{"formula": "reaction Ru(C6H6)(chd)* → Ru(chd)* + C6H6* on Ru(10-15)", "case": "chd: 1,3-cyclohexadiene", "xc": "rev-vdW-DF2", "remark": "this method missed its lab check; no saddle, as the path falls straight to the products", "energy of the proposed path's top above the adsorbed reactant [eV]": 0.12, "energy of the proposed path's top relative to the gas-phase reactant [eV]": -3.96}
{"formula": "tetragonal (P42/nmc) Hf0.5Zr0.5O2 with Sc on 6.25% of the cation sites and compensating vacancies on 1.56% of the O sites", "case": "clamped to the polar phase's (001) plane at 0% biaxial strain, in its own lowest orientation, one quasi-random Hf15Zr15Sc2O63 cell", "xc": "DFT (PBEsol)", "remark": "the same calculation in r2SCAN+rVV10 missed its lab check", "energy relative to the polar Pca21 film [meV per formula unit]": 39.7}
{"formula": "V_O with added S near the a-HfO2/a-InGaZnO4 interface", "case": "a-InGaZnO4 side of interface 1, d = 0.8 Å", "xc": "hybrid DFT (HSE06)", "remark": "one site in one model; one charge is only metastable; the glass itself may hold the carrier; includes a wider rearrangement of the stack; this method missed its lab check", "transition level above valence band of amorphous InGaZnO4 (+2/+1) [eV]": 3.41}
{"formula": "bare Cu(111)", "case": "reaction C2H5O* + H2 → EtOH + H* at a full inhibitor layer of ethanol (bound by EtOH → C2H5O* + ½ H2; 4.7 per nm²), 1.48 nm² cell", "xc": "rev-vdW-DF2//r2SCAN+rVV10", "remark": "r2SCAN+rVV10 missed its lab check on layers' densities and losses", "activation barrier (from the adsorbed state) [eV]": 0.50, "transition-state energy (relative to the separated reactants) [eV]": 0.46, "reaction energy (from the separated reactants to the adsorbed products) [eV]": -0.39, "reaction energy (from the separated reactants to the separated products) [eV]": 0.05, "desorption energy of the gaseous product [eV]": 0.45}
{"formula": "TiN(100) clean surface", "case": "reaction Hf(NMe2)3* → Hf(NMe2)2* + NMe2* (further dissociation; following Hf(NMe2)4 → Hf(NMe2)3* + NMe2*; the grafted Hf is bonded to one N of the surface), lateral cell area of 1.16 nm²", "xc": "r2SCAN+rVV10", "remark": "its electronic state is in doubt; other bonds change too", "zero-point correction to the reaction energy [eV]": 0.00}
{"formula": "(101) surface of α-cristobalite SiO2 at a coverage of 4.9 NH2 nm⁻²", "case": "reaction N-H* + InMe3 → N-InMe2* + CH4 (first ligand exchange), lateral cell size 1.63 nm²", "xc": "r2SCAN+rVV10", "remark": "the surface is metastable, as it has a lower form", "zero-point correction to the activation barrier (from the adsorbed state) [eV]": -0.13, "zero-point correction to the transition-state energy (relative to the separated reactants) [eV]": -0.12, "zero-point correction to the adsorption energy before reaction [eV]": 0.01, "zero-point correction to the reaction energy (from the separated reactants to the separated products) [eV]": -0.03}
{"formula": "sinoite (Si2N2O)", "case": "vacancy–hydrogen defect pair (V_O–H_i), charge -1, C1 symmetry, local vibrational mode: the 2nd highest of 2, in a phonon gap", "xc": "PBEsol at r2SCAN's lattice", "remark": "its lab check passed, but had no case like this", "harmonic wavenumber [cm-1]": 806}
{"formula": "ZrN", "sg": "Fm-3m, No. 225", "case": "molybdenum interstitial", "xc": "DFT (r2SCAN)", "Bader charge of Mo [e]": 0.37, "magnetic moment of Mo [μB]": 0.0, "relaxation volume [Å³]": 24.9, "shortest Mo-N distance [Å]": 2.04, "shortest Mo-Zr distance [Å]": 2.22}
{"formula": "polar orthorhombic ZrO2 (space group 29) with cation-site Sb at 12.5% and compensating O vacancies on 3.12% of the O sublattice", "case": "at zero stress, single quasirandom Zr28Sb4O62 supercell without domain walls, tensor axes: 1 long axis, 3 along P (P = 0 in fluorite)", "xc": "r2SCAN+rVV10", "remark": "not checked against measurements", "elastic constant C44 [GPa]": 75, "elastic constant C55 [GPa]": 48, "elastic constant C66 [GPa]": 93}
{"formula": "single gas-phase pair of neutral Cu and Ru atoms", "case": "lowest electronic state found, classical scattering, repulsive part of the potential, vs. center-of-mass energy", "xc": "scalar-relativistic LDA", "remark": "not checked against measurements", "momentum-transfer cross section (at 100 eV) [Å²]": 3.86, "momentum-transfer cross section (at 300 eV) [Å²]": 2.47, "momentum-transfer cross section (at 1000 eV) [Å²]": 1.39, "momentum-transfer cross section (at 3000 eV) [Å²]": 0.763}
{"formula": "the reaction COH* → OH* + C* on Si-terminated C54-TiSi2(111)", "xc": "rev-vdW-DF2", "remark": "this method missed its lab check", "activation barrier from the adsorbed reactant [eV]": 0.24}
{"formula": "gaseous Zr(NMe2)4(SMe2)", "xc": "PBE0-D3(BJ)", "dipole moment [D]": 2.98, "HOMO energy [eV]": -5.19, "calculated HOMO-LUMO gap [eV]": 4.84, "zero-point energy [kJ/mol]": 1054.5, "standard entropy at 298 K [J/(mol K)]": 730, "harmonic wavenumber of the strongest infrared band [cm-1]": 2949}
{"formula": "the reaction Mo(acac)* → Mo(CH3C(O)CHC(CH2)O)* + H* on Mo(111)", "case": "acac: acetylacetonate", "xc": "r2SCAN+rVV10//rev-vdW-DF2", "remark": "the same calculation in rev-vdW-DF2 missed its lab check", "activation barrier from the adsorbed reactant [eV]": 0.44}
{"formula": "the aqueous equilibrium [Al(H2O)6]³⁺ + C5H7NO4²⁻ ⇌ [Al(C5H8NO4)(OH)(H2O)4]⁺ + H2O", "case": "ligand, in any protonation state: L-glutamate", "xc": "LC-ωPBE-D3(BJ)/SMD//B3LYP-D4 with no outer waters", "remark": "the same calculation in ωB97M-V/SMD missed its lab check; the method's mean absolute error on like measurements is 8.8 log units", "log10 of the binding constant at 25 °C": 27.6}
{"formula": "B2 NiAl", "sg": "Pm-3m, No. 221", "xc": "r2SCAN (VASP)", "remark": "not checked against measurements", "ballistic conductance per area (across the (001) plane) [×10¹⁵ S/m²]": 0.985, "ballistic conductance per area (across the (110) plane) [×10¹⁵ S/m²]": 1.03, "ballistic conductance per area (across the (111) plane) [×10¹⁵ S/m²]": 1.08, "ballistic conductance per area (mean over all planes) [×10¹⁵ S/m²]": 1.03}
{"formula": "zinc-blende ZnS(110), with one H2S for each top Zn, a third of them split into SH and H", "case": "reaction S-H* + HfCl4 → S-HfCl3* + HCl (first ligand exchange), lateral cell area of 1.22 nm²", "xc": "transition-state theory on ωB97M-V//r2SCAN+rVV10", "remark": "r2SCAN+rVV10 missed its lab check on barriers; the products lie above the transition state", "log10 of the rate of crossing the barrier in s⁻¹ (from the gas at 1 Torr, per free site, 400 °C)": 4.0, "log10 of the rate constant of crossing the barrier in s⁻¹ (from the adsorbed state, 100 °C)": 3.5, "log10 of the rate constant of crossing the barrier in s⁻¹ (from the adsorbed state, 200 °C)": 5.5, "log10 of the rate constant of crossing the barrier in s⁻¹ (from the adsorbed state, 300 °C)": 6.8, "log10 of the rate constant of crossing the barrier in s⁻¹ (from the adsorbed state, 400 °C)": 7.7}
{"formula": "amorphous Al2O3 with 7.2 OH/nm²", "case": "reaction OH* + phenol → OPh* + H2O, A = 1.11 nm², P = 10 Pa", "xc": "transition-state theory on rev-vdW-DF2//r2SCAN+rVV10", "remark": "this method missed its lab check on sticking probabilities; one patch of a glass that a learned potential made; the slab has a lower form", "log10 of the reverse rate constant in s⁻¹ (250 °C)": 11.5, "log10 of the reaction probability per collision (250 °C)": -2.1}
{"formula": "TiAl", "sg": "P4/mmm", "case": "free-standing 3.05 nm thick (001) film, indices of the four-atom cell, 15 atomic layers, both faces Al-terminated, 300 K, current along [1-10]", "xc": "PBEsol on rescaled r2SCAN geometries", "remark": "not checked against measurements", "ballistic conductance per width (Fermi level shifted by -0.2 eV) [G₀/nm]": 31.1, "ballistic conductance per width (Fermi level shifted by -0.1 eV) [G₀/nm]": 31.5, "ballistic conductance per width (Fermi level shifted by +0.1 eV) [G₀/nm]": 26.2, "ballistic conductance per width (Fermi level shifted by +0.2 eV) [G₀/nm]": 24.0}
{"formula": "clean W(100) surface", "case": "one impact of a neutral 8 eV He atom, projectile launched perpendicular to the surface, aimed to miss top-layer tungsten by 1.45 Å and tungsten 1.5 Å deep by 1.35 Å, 0 K substrate, depths taken from the highest host atom, negative above it", "xc": "r2SCAN molecular dynamics", "remark": "one trajectory, not a mean", "kinetic energy of the projectile (at 0.7 fs) [eV]": 7.96, "kinetic energy of the projectile (at 4 fs) [eV]": 7.85, "kinetic energy of the projectile (at 7.3 fs) [eV]": 7.60, "kinetic energy of the projectile (at 10.8 fs) [eV]": 7.00, "kinetic energy of the projectile (at 14.5 fs) [eV]": 5.24, "kinetic energy of the projectile (at 15.3 fs) [eV]": 4.80}
{"formula": "aqueous reaction in which HF breaks the Ge-Ge bond of the Ge model cluster GeHF2-GeH3", "case": "extra explicit waters: 3, etchant: 1 M, mechanism: associative", "xc": "r2SCAN-D4/SMD//B3LYP-D4", "remark": "this method missed its lab check", "Gibbs energy of the reactant complex relative to the separated reactants (25 °C) [kJ/mol]": 26.9, "Gibbs energy of the first intermediate relative to the separated reactants (adduct, 25 °C) [kJ/mol]": 18.7, "Gibbs energy of the second intermediate relative to the separated reactants (with the bond broken and a new group on the center, 25 °C) [kJ/mol]": 149.3, "Gibbs energy of the product complex relative to the separated reactants (25 °C) [kJ/mol]": 12.2}
{"formula": "Pd2Al3", "sg": "P-3m1", "case": "jump of one host Al atom into a neighboring Al vacancy, 2.86 Å jump with fractional vector 0.33, 0.67, -0.29, from the 2d Al site to an equivalent one", "xc": "DFT (r2SCAN)", "remark": "not checked against measurements", "energy barrier [eV]": 0.78}
{"formula": "wurtzite AlN", "sg": "P63mc", "case": "O on N's site, charge +1, no free-carrier scattering, 1e20 defects/cm³", "xc": "HSE06 (partly with r2SCAN force constants) + T-matrix and Boltzmann transport", "remark": "the same calculation in r2SCAN missed its lab check on dopants that give free carriers", "mean phonon-defect scattering rate from the mass change alone (2 THz) [ns⁻¹]": 0.00062, "mean phonon-defect scattering rate from the mass change alone (3 THz) [ns⁻¹]": 0.0031, "mean phonon-defect scattering rate from the mass change alone (4 THz) [ns⁻¹]": 0.010, "mean phonon-defect scattering rate from the mass change alone (6 THz) [ns⁻¹]": 0.059, "mean phonon-defect scattering rate from the mass change alone (8 THz) [ns⁻¹]": 0.27, "mean phonon-defect scattering rate from the mass change alone (12 THz) [ns⁻¹]": 0.16}
{"formula": "polar orthorhombic ZrO2 (space group 29) with cation-site Gd at 6.25% and compensating O vacancies on 1.56% of the O sublattice", "case": "(111) film, -1% biaxial strain, one Zr30Gd2O63 SQS, lowest-barrier unconstrained switching path found, 32 f.u.", "xc": "HSE06 on r2SCAN+rVV10 geometries", "remark": "not checked against measurements", "switching barrier [meV per formula unit]": 16.2}
{"formula": "cobalt-doped Hf0.5Zr0.5O2, monoclinic P21/c polymorph, 6.25% cation-site substitution, 3.12% of O sites vacant as compensation", "case": "σ = 0, single SQS configuration, Hf15Zr15Co2O62", "xc": "DFT (PBEsol)", "remark": "not checked against measurements", "shortest edge of the pseudocubic cell [Å]": 5.121, "middle edge of the pseudocubic cell [Å]": 5.169, "longest edge of the pseudocubic cell [Å]": 5.286}
{"formula": "cubic SiC (3C, F-43m) with 6.25% of the carbon atoms replaced by arsenic (3.0×10²¹ cm⁻³)", "case": "periodic dopants in charge state q = 0, undoped lattice parameters from r2SCAN, w/o SOC", "xc": "DFT (r2SCAN)", "remark": "the same calculation in HSE06 missed its lab check", "calculated change in the band gap on doping (between the host-like band edges) [eV]": -0.335}
{"formula": "AsH3 adsorbed on amorphous Si3N4 (NH2: 4.3 nm⁻², NH: 4.3 nm⁻²)", "case": "0.86 intact molecules per nm²", "xc": "ωB97M-V//r2SCAN+rVV10", "remark": "not checked against measurements; one small patch, and a learned potential made the glass; the surface is metastable, as it has a lower form", "adsorption energy (negative if bound) [eV]": -0.39}
{"formula": "In-Ga-Zn oxide (amorphous, 4:1:1 metal atomic ratio)", "case": "Zn atom (bonded to 4 O at 1.97 to 2.05 Å), pristine, quenched model 4", "xc": "LAK on r2SCAN geometries", "remark": "such values missed their lab check; a learned potential made the glass", "quadrupole coupling C_Q of ⁶⁷Zn [MHz]": -15.7}
{"formula": "a-InGaZnO4 model prepared by cooling at 270 K/ps", "case": "O atom (neighbours Ga at 1.79 Å (which has 4 O), Ga at 1.82 Å (4 O), In at 2.55 Å (4 O); 2.3 Å from the defect) at an O vacancy (charge 0; the missing O was bonded to 2 In and 1 Ga; nearest metals In at 1.0 Å, In at 2.2 Å, Ga at 2.9 Å, Ga at 3.4 Å and Zn at 3.7 Å)", "xc": "DFT (r2SCAN)", "remark": "not checked against measurements; a learned potential made the glass; the structure isn't a minimum in HSE06; with the core hole its sign may differ", "initial-state O 1s binding-energy shift (relative to its element's mean in the defect-free film) [eV]": -0.24, "initial-state O 1s binding-energy shift (relative to the same atom without the defect) [eV]": -1.15}
{"formula": "4H-SiC", "sg": "P63mc, No. 186", "case": "nitrogen–hydrogen defect pair (N_C–H_i), 4H polytype, charge +1, spin 1/2, on the quasi-cubic site of C, about Cs symmetry, nucleus: H with 3 Si at 1.92 to 2.00 Å and 3 C at 2.06 to 2.12 Å, part of the defect and with the most spin", "xc": "hybrid DFT (HSE06)", "remark": "this charge is never the stable one", "principal ¹H hyperfine value (smallest in size) [MHz]": 999, "principal ¹H hyperfine value (middle in size) [MHz]": 1001, "principal ¹H hyperfine value (largest in size) [MHz]": 1008}
{"formula": "vacuum-separated ZrO2 (111) slab containing 5 cation layers and constructed from the monoclinic structure (space group P21/c)", "case": "under +3% biaxial strain, clean surfaces", "xc": "r2SCAN+rVV10", "remark": "not checked against measurements", "mean cation Bader charge in cation layer 1 (counted from the surface, mean of both faces) [e]": 2.62, "mean cation Bader charge in cation layer 2 (counted from the surface, mean of both faces) [e]": 2.67, "mean cation Bader charge in cation layer 3 (counted from the surface, mean of both faces) [e]": 2.67}
{"formula": "interstitial H at the coincidence interface of Al-terminated θ-CuAl2(001) with O-terminated α-quartz SiO2(0001)", "case": "Γ = 1/1.08 atoms/nm², 3:5 interface supercell, twisted by 15°, SiO2 lattice strained 3.5% and -0.4%", "xc": "DFT (r2SCAN)", "remark": "not checked against measurements; an idealized interface, with no sites tried inside the SiO2; the partner has distorted", "segregation energy from an interstitial site in bulk CuAl2 (negative if bound) (most stable site) [eV]": -0.73}
{"formula": "gas-phase dissociation RuMeCl → RuCl + CH3", "xc": "ωB97M-V//ωB97X-D3(BJ)", "remark": "not checked against measurements; a ground state's spin is unsure", "bond dissociation energy at 0 K [eV]": 2.06}